Computed values

Q: What does r2SCAN+rVV10//rev-vdW-DF2 give for Ni(EtCp)2 adsorbed on Ni/Si-terminated NiSi(111) (remark: the same calculation in rev-vdW-DF2 missed its lab check on binding energies)?
A: The harmonic free energy of adsorption at 10 Pa and 200 °C is -0.39 eV, the harmonic free energy of adsorption at 10 Pa and 300 °C is -0.05 eV and the harmonic free energy of adsorption at 10 Pa and 400 °C is 0.28 eV.

Q: What does r2SCAN give for a freestanding 0.72-nm-thick (100)-oriented thin film of Cu [#225] (4 atomic layers, with 7.8 H atoms/nm² adsorbed in an ordered layer on the top face)?
A: The separation of atomic planes 1 and 2 from the top after relaxation is 1.819 angstrom, the separation of atomic planes 2 and 3 from the top after relaxation is 1.806 angstrom and the separation of atomic planes 3 and 4 from the top after relaxation is 1.745 angstrom.

Q: What does transition-state theory on optB88-vdW//r2SCAN+rVV10 give for the reaction toluidine → C7H8N* + H* (by C-H scission; toluidine = p-toluidine) on bare W(110) surface (1.13 nm² cell, gas at 10 Pa) (remark: r2SCAN+rVV10 missed its lab check on sticking probabilities)?
A: The Arrhenius activation energy at 250 °C, relative to the adsorbed state is 0.59 eV, the decadic logarithm of the rate coefficient in s⁻¹ for reaction out of the adsorbed state at 250 °C is 7.0, the log10 of the reverse rate constant in s⁻¹ at 250 °C is 1.6 and the log10 γ (γ = reaction probability per collision) at 250 °C is 0.0.

Q: What does rev-vdW-DF2 give for the reaction SiH2OCH3* → SiHOCH3* + H* on Si-terminated NbSi2(10-12) (remark: not checked against measurements; the surface itself rearranges)?
A: The reaction energy at infinite separation of the adsorbed species is -0.22 eV.

Q: What does HSE06 on r2SCAN geometries give for an O atom (bonded to 2 In and 2 Ga; 3.01 Å from the defect) at an O vacancy holding one H (charge +1; as H on metal; the missing O was bonded to 4 In; nearest metals In at 2.2 Å, In at 2.3 Å, In at 2.4 Å, In at 2.5 Å and In at 3.7 Å) in amorphous In-Ga-O with In:Ga = 1:1 (remark: such values missed their lab check; a learned potential made the glass)?
A: The C_Q(¹⁷O) is 2.65 MHz.

Task: estimate the PBEsol result for non-polar orthorhombic (Pbcn) Hf0.5Zr0.5O2 with Y on 6.25% of the cation sites and Ta on 6.25% of the cation sites (stress-free, one quasi-random Hf14Zr14Y2Ta2O64 cell) (remark: not checked against measurements).
Answer: energy relative to the polar o-phase (Pca2_1) 77.4 meV per formula unit

Q: What does r2SCAN give for an In atom (with a share of the trapped electrons; neighbours O at 2.15, 2.15, 2.27 and 2.45 Å; nearest metal In at 2.97 Å; 3.25 Å from the defect) at interstitial H (charge -1; as a hydroxyl; nearest metals Ga at 2.4 Å, In at 2.6 Å, In at 2.7 Å, Ga at 2.7 Å and Ga at 2.9 Å) in amorphous InGaZnO4 of low density (5.53 g/cm³) (remark: not checked against measurements; a learned potential made the glass; metals trap two of the electrons, and in HSE06 such forms are almost never as stable as charge +1; without the cell's charged background, about 0.2 eV higher per unit of positive charge; with the core hole its sign may differ)?
A: The initial-state In 1s core-level binding energy shift relative to the In average in the defect-free film is 0.06 eV and the initial-state chemical shift of the In 1s XPS binding energy from the same atom's defect-free value is 0.18 eV.

Q: What does PBEsol give for migration of the Pt_Nb–V_Nb pair in Nb (path: the lowest for long-range travel) (remark: an unconfirmed saddle)?
A: The migration barrier Em is 1.50 eV.

Task: estimate the HSE06 + Boltzmann transport with a constant relaxation time result for Hf5NiSn3 [#193] (r2SCAN structure) (remark: the same calculation in r2SCAN missed its lab check on Hall coefficients for a constant mean free path; a component's sign depends on the scattering that is assumed; so anisotropic that a polycrystal's value can lie far from the mean).
Answer: ordinary RH (B ∥ a, B → 0, 295 K) -1.87 ×10⁻¹⁰ m³/C, ordinary Hall resistivity per unit field ρH/B at 295 K for weak B along c (negative for electron-like conduction) -2.29 ×10⁻¹⁰ m³/C and ordinary Hall effect (OHE) coefficient averaged over orientations at 295 K (weak field, negative for electrons) -2.01 ×10⁻¹⁰ m³/C

Q: What does HSE06-D3(BJ)//r2SCAN+rVV10 with a ωB97M-V cluster correction give for the etch step (*CH2)SiF2(CH3) + HCl(g) → *CH3 + SiClF2(CH3)(g) (HCl breaking the last Si-C back bond) on OH-terminated SiO2(101) (α-cristobalite, single silanols, 4.9 OH nm⁻²) (1.63 nm² cell) (remark: r2SCAN+rVV10 missed its lab check on barriers)?
A: The activation energy from the adsorbed state is 1.92 eV, the relative TS energy (separated reactants = 0) is 1.47 eV and the backward barrier from the surface-bound products is 2.47 eV.

Task: estimate the r2SCAN+rVV10 result for tetrakis(dimethylamido)hafnium adsorbed on a full inhibitor layer of butylphosphonic acid (bound by BuPO3H2 → PC4H10O3* + H*; 3.8 per nm²), less one molecule per cell, on clean (001) surface of C54-TiSi2 (1.57 nm² cell) (remark: not checked against measurements; the slab has a lower form).
Answer: molecular adsorption energy (negative if bound) -0.91 eV

Q: What does r2SCAN ΔSCF on r2SCAN+rVV10 geometries give for an O atom (bonded to 3 Mo of the surface) of the adsorbed product of the step OH* → O* + H* (earlier: OH is adsorbed alone) on pristine Mo(110) (coverage 0.89 per nm²) (remark: not checked against measurements; the product may have lower forms)?
A: The O 1s CLS relative to O coordinated to 2 H in an isolated H2O molecule, with the pre-adsorption surface work function added is -4.99 eV, the O 1s BE shift due to initial-state effects, relative to O with bonds to 2 H in H2O vapor, with the adsorbate-free surface's WF added is 1.09 eV and the screening contribution ΔE_scr to the O 1s XPS shift from O with 2 H nearest neighbours in H2O vapour, after adding the surface's pre-adsorption work function is -6.08 eV.

Q: What does PBE0-D3(BJ)//ωB97X-D3(BJ) give for the gas-phase dissociative electron attachment e⁻ + ZnMe(OH) → ZnMe⁻ + OH (remark: not checked against measurements)?
A: The thermodynamic energy threshold E_thr at 0 K is 3.46 eV.

Task: estimate the transition-state theory on ωB97M-V//r2SCAN+rVV10 result for the reaction O-InMe2* + H2O → O-InMe(OH)* + CH4 (co-reactant's ligand exchange; following O-H* + InMe3 → O-InMe2* + CH4; the grafted In is bonded to one O and one OH of the surface) on hydroxylated rutile SnO2(110) with 4.7 terminal OH and 4.7 μ-OH per nm² (1.29 nm² cell) (remark: r2SCAN+rVV10 missed its lab check on barriers; a lower path may exist; sensitive to the slab's thickness).
Answer: lg(k/s⁻¹), adsorbed state → TS, at 300 °C 3.7 and lg(k/s⁻¹), adsorbed state → TS, at 400 °C 5.1

Task: estimate the PBEsol ΔSCF on r2SCAN geometries result for the (C_O + C_O) complex in monoclinic HfO2 (charge +2, on the O site with 3 Hf at 2.04 to 2.14 Å, atom: C with 1 C at 1.25 Å and 3 Hf at 2.35 to 2.69 Å, part of the defect) (remark: such values missed their lab check).
Answer: C 1s core-level shift with respect to the carbon interstitial in the +4 charge state -7.55 eV

Task: estimate the r2SCAN result for an O atom (bonded to 1 In and 2 Ga; 3.00 Å from the defect) at interstitial H (charge -1; as a hydroxyl; nearest metals Ga at 2.5 Å, Ga at 2.6 Å, In at 2.8 Å, Ga at 3.1 Å and Ga at 3.1 Å) in amorphous InGaZnO_x (In/Ga/Zn molar ratio 2/1/1) (remark: not checked against measurements; a learned potential made the glass; it may ionize in a larger cell; metals trap two of the electrons, and in HSE06 such forms are almost never as stable as charge +1; includes a lasting rearrangement of the glass; without the cell's charged background, about 0.2 eV higher per unit of positive charge; with the core hole its sign may differ).
Answer: initial-state O 1s core-level binding energy shift relative to the O average in the defect-free film 0.03 eV and initial-state chemical shift of the O 1s XPS binding energy from the same atom's defect-free value -0.16 eV

Q: What does PBE0-D3(BJ)//ωB97X-D3(BJ) give for the gas-phase dissociative electron attachment e⁻ + WO(NMe2) → W(NMe2)⁻ + O (remark: not checked against measurements)?
A: The thermodynamic energy threshold E_thr at 0 K is 6.92 eV.

Q: What does r2SCAN give for F migration by the vacancy mechanism in MgO [Fm-3m] (path: the lowest for long-range travel, on O's site, paired with a vacancy of O, charge +1) (remark: a rival form or path lies close; a doubtful electronic state; not checked against measurements)?
A: The lowest principal component of the activation elastic dipole tensor, transition state minus the orientation average of the ground state (positive if the crystal expands) is 6.9 eV, the intermediate principal component of the activation elastic dipole, saddle point minus orientation-averaged ground state (positive if it expands the crystal) is 9.7 eV and the ΔP_max, largest principal elastic dipole of the transition state after subtracting the orientation-averaged ground-state dipole (positive for dilatation of the crystal) is 15.6 eV.

Q: What does r2SCAN+rVV10//rev-vdW-DF2 give for RuOF4* dissociation to RuF4* + O* at the (0001) surface of ruthenium (remark: this method puts whole depositions too far uphill)?
A: The reaction energy at infinite separation of the adsorbed species is -0.90 eV.

Task: estimate the optB88-vdW//r2SCAN+rVV10 result for the reaction Hf(NMe2)4 → Hf(NMe2)3* + NMe2* (Hf(NMe2)4 = tetrakis(dimethylamido)hafnium) at a full inhibitor layer of butanethiol (bound by BuSH → C4H9S* + ½ H2; 5.4 per nm²) on bare Pt(111) (1.67 nm² cell) (remark: not checked against measurements; a surface atom is drawn up, over an unknown barrier; from a constrained structure, not a true saddle).
Answer: ETS − E(separated reactants) 2.62 eV, activation barrier from the adsorbed state 3.44 eV and transition-state energy difference between the inhibited and uninhibited surfaces (inhibited − uninhibited, each at its best site) 5.29 eV

Q: What does DD-RSH-CAM give for K_i in monoclinic ZrO2 (remark: a lower state may be missing; the carriers may be the host's own; this method missed its lab check on levels)?
A: The luminescence band width at 300 K for capture of a hole by the defect with charge 0 is 0.59 eV.

Task: estimate the r2SCAN+rVV10 result for tetragonal (P42/nmc) Hf0.5Zr0.5O2 with Y on 9.38% of the cation sites and P on 9.38% of the cation sites (stress-free, one quasi-random Hf13Zr13Y3P3O64 cell) (remark: the tetragonal cell is distorted, and is tetragonal only on average).
Answer: V per cation 33.75 Å3

Task: estimate the RPBE//r2SCAN+rVV10 result for the reaction H* + H* → H2(g) (recombinative desorption) at the two atoms of the upper terrace's last dimer (Ge-H and Ge-H) on H/Si(001)-(2×1) with rebonded SB-type steps (4.73 nm² cell) (remark: r2SCAN+rVV10 missed its lab check on barriers).
Answer: E_act 1.83 eV and backward barrier from the adsorbed products 0.82 eV

Task: estimate the RPBE//rev-vdW-DF2 result for SiI2CH2CHCH2(ads) → SiICH2CHCH2(ads) + I(ads) on Si-terminated IrSi(011) (axes b < a < c) (remark: not checked against measurements).
Answer: reaction energy at infinite separation of the adsorbed species -0.58 eV

Q: What does harmonic transition-state theory on RPBE//rev-vdW-DF2 give for the reaction cyclo[CH(SiI3)CHCHCHCH]* → (Cp)* + SiI3* on Si-terminated tetragonal MoSi2(112)?
A: The 200 °C forward rate constant, log10(k/s⁻¹) is 2.9, the 300 °C forward rate constant, log10(k/s⁻¹) is 4.9, the 400 °C forward rate constant, log10(k/s⁻¹) is 6.3 and the base-10 logarithm of the reactive sticking coefficient at 300 °C is -10.7.

Task: estimate the HSE06-D3(BJ)//r2SCAN+rVV10 result for the reaction MoO2(acac)* + H2 → MoHO2* + Hacac on β-Si3N4(0001) with 6.0 OH and 6.0 NH per nm², carrying the product of O-H* + MoO2(acac)2 → O-MoO2(acac)* + Hacac (1.50 nm² cell) (remark: not checked against measurements; the slab has a lower form).
Answer: activation barrier from the adsorbed state 1.21 eV, ETS − E(separated reactants) 1.15 eV, reaction energy to the adsorbed products, relative to the separated reactants 0.73 eV, reaction energy to the fully separated products, referenced to the separated reactants 1.60 eV and desorption energy of the gaseous by-product 0.86 eV

Q: What does RPBE give for an isolated Ru adatom on Co(0001) with 25% Bi in the top layer (remark: not checked against measurements; the adatom is metastable, as it's lower once it enters or rearranges the surface; the added element's arrangement is assumed)?
A: The minimum activation energy for surface diffusion by hopping is 0.547 eV and the exchange-mechanism migration barrier of the adatom at the surface is 0.460 eV.

Q: What does scalar-relativistic Hartree-Fock give for the isolated neutral Zn–As diatomic system (lowest electronic state found, head-on collision, by centre-of-mass energy) (remark: not checked against measurements)?
A: The apsis of the collision at 1 eV is 2.112 angstrom, the apsis of the collision at 3 eV is 1.878 angstrom, the apsis of the collision at 10 eV is 1.564 angstrom, the apsis of the collision at 30 eV is 1.284 angstrom, the apsis of the collision at 100 eV is 1.008 angstrom and the apsis of the collision at 300 eV is 0.799 angstrom.

Q: What does PBEsol give for randomly placed interstitial O atoms in Pd2Si [P-62m] (3.2 per 100 lattice sites) (remark: many defects may have changed form on relaxing; a cell changed shape, which a film might not allow)?
A: The typical nearest-neighbor distance d(O–O) is 5.13 angstrom, the typical interatomic distance from oxygen to the closest silicon atom is 1.73 angstrom, the typical interatomic distance from oxygen to the closest palladium atom is 2.33 angstrom, the typical nearest-neighbor distance d(Si–Si) is 3.37 angstrom, the typical interatomic distance from silicon to the closest palladium atom is 2.40 angstrom and the typical nearest-neighbor distance d(Pd–Pd) is 2.78 angstrom.

Task: estimate the r2SCAN with semicore states result for an In atom (bonded to 5 O at 2.06 to 2.28 Å) in amorphous In-Zn-O with In:Zn = 2:1 (defect-free, quenched sample 1) (remark: such values missed their lab check, which had only other elements; a learned potential made the glass).
Answer: nuclear quadrupole interaction constant C_Q(¹¹⁵In) -268 MHz

Q: What does r2SCAN give for 3C-SiC (space group F-43m) doped with 1.8×10²¹ cm⁻³ Sn occupying 3.7% of the C sites (periodic array of neutral dopants, at the undoped r2SCAN lattice, no spin-orbit coupling) (remark: not checked against measurements; the valence band edge is ill-defined)?
A: The ΔE on doping of the lowest split VBM level is -0.283 eV, the spectral weight carried by the lowest component of the split valence band maximum is 74 %, the doping shift ΔEv of the second-lowest-energy component of the split VB edge is 1.462 eV and the VBM spectral weight (second split component from the bottom) is 19 %.

Task: estimate the r2SCAN result for CoSi2 [Fm-3m] (fluorite-type structure, under a constant hydrostatic pressure of 4 GPa, in tension along [100], other stresses relaxed, stress and strain counted from the hydrostatic state) (remark: run without spin, though a magnetic state lies lower at the highest stress; past the first instability in r2SCAN).
Answer: lateral strain ε_lat parallel to [010] at 45% axial extension -9.5 %, lateral strain ε_lat parallel to [010] at 47.5% axial extension -9.7 %, lateral strain ε_lat parallel to [010] at 50% axial extension -9.9 %, lateral strain ε_lat parallel to [010] at 52.5% axial extension -10.1 %, lateral strain ε_lat parallel to [010] at 55% axial extension -10.3 % and lateral strain ε_lat parallel to [010] at 57.5% axial extension -10.4 %